Calculated properties

We ran VASP (HSE06 on PBE+U geometries) on C in a 400 nm thick Ga19In17N36 layer doped to 1 × 10¹⁷ cm⁻³ and found that its defect level (VBM = 0) is 0.9045 eV, its log10 of the SRH recombination lifetime is -8.78 s, its open-circuit voltage is 1.23 V and its power conversion efficiency (PCE) is 9.71 %.
We ran HSE06 with charge correction, band edges from PBE+U corrected to HSE06 on the Hg impurity in 400-nm-thick Ga17In19N36 with a doping density of 1 × 10¹⁸ cm⁻³ and found that its defect level (VBM = 0) is 0.7422 eV.